bare W(110), reaction Mo(NMe2)4 → C8H23MoN4* + H* (by C-H scission; Mo(NMe2)4 = tetrakis(dimethylamido)molybdenum) at a full inhibitor layer of butanethiol (bound by BuSH → C4H9* + S* + ½ H2; 2.7 per nm²), 1.48 nm² cell, gas at 10 Pa by transition-state theory on r2SCAN+rVV10 (remark: not checked against measurements; with estimated vibrations) => Arrhenius activation energy of the reaction from the adsorbed state (250 °C) 1.22 eV, log10 of the prefactor of the reaction from the adsorbed state in s⁻¹ (250 °C) 8.6, log10 of the rate constant of the reaction from the adsorbed state in s⁻¹ (250 °C) -3.1, log10 of the reverse rate constant in s⁻¹ (250 °C) 3.2, log10 of the reaction probability per collision (250 °C) -13.5
one Ag atom on free-standing monolayer h-BN with a single B vacancy, at 6% biaxial tension by rev-vdW-DF2 on r2SCAN+rVV10 geometries (remark: not checked against measurements; leaving the opening costs more) => barrier to pass through the sheet from where it lands 0.68 eV
gas-phase reaction Al(dmap)I2 → Al(dmap)I + I, dmap: 1-dimethylamino-2-propoxide by ωB97M(2)//PBE0-D3(BJ) (remark: not checked against measurements) => reaction enthalpy at 298 K 370.0 kJ/mol
wurtzite ZnO with Cd on 41.7% of the cation sites, stress-free, one quasi-random Zn28Cd20O48 cell, single domain by r²SCAN (remark: not checked against measurements; the gap is narrow, which makes responses unsure) => piezoelectric constant e33 1.42 C/m², piezoelectric constant e31 -0.64 C/m², piezoelectric constant e15 -0.53 C/m², piezoelectric constant e31,f of a clamped film -1.53 C/m²